Simulation summary

Calculations on K₂PdF₄ (C2/m, no. 12) with r2SCAN with independent particles and HSE06's gap yield a variation of the optical absorption onset with polarisation of 0.14 eV. Calculations on CaAuCl₃ (P2/m, no. 10) (gap: HSE06, wavelength: 589, thickness: 500) with r2SCAN+rVV10 with independent particles and HSE06's gap yield a variation of the optical absorption onset with polarisation of 0.27 eV, an α(589 nm) of 0.00 per μm, an ion-clamped dielectric constant within the independent-particle approximation (IPA) of 3.15 and an Abbe number (νd) of 35.5. With r2SCAN with independent particles and HSE06's gap, we obtain for Hg₃SiF₆ (P2/m, no. 10) a variation of the optical absorption onset with polarisation of 2.30 eV. Calculations on LiCuO (I4/mmm, no. 139) with r2SCAN with independent particles and HSE06's gap yield a variation of the optical absorption onset with polarisation of 0.28 eV. With r2SCAN+rVV10 with independent particles and G0W0's gap, we obtain for CsLiBe2Cl6 (P1) (gap: G0W0, wavelength: 157, thickness: 500) a variation of the optical absorption onset with polarisation of 0.12 eV, an α(157 nm) of 0.00 per μm, an ion-clamped dielectric constant within the independent-particle approximation (IPA) of 2.55 and an Abbe number (νd) of 77.9. With r2SCAN+rVV10 with independent particles and HSE06's gap, we obtain for TlNi₂S₃ (R-3m, no. 166) (gap: HSE06, wavelength: 589, thickness: 500) a variation of the optical absorption onset with polarisation of 0.00 eV, an α(589 nm) of 48.06 per μm, a maximum theoretical power conversion efficiency (PCE) of a solar absorber layer 500 nm thick of 29.7 % and an ion-clamped dielectric constant within the independent-particle approximation (IPA) of 14.28. Calculations on WMoSe₄ (Pmma, no. 51) with r2SCAN+D4 with independent particles and r2SCAN+D4's gap yield a variation of the optical absorption onset with polarisation of 0.85 eV. With r2SCAN+rVV10 with independent particles and HSE06's gap, we obtain for rock-salt BaO (gap: HSE06, wavelength: 589, thickness: 500) a variation of the optical absorption onset with polarisation of 0.00 eV, an α(589 nm) of 0.00 per μm, an ion-clamped dielectric constant within the independent-particle approximation (IPA) of 3.71 and an Abbe number (νd) of 26.4. Experiment gives it an electronic permittivity of 3.9 (square of refractive index).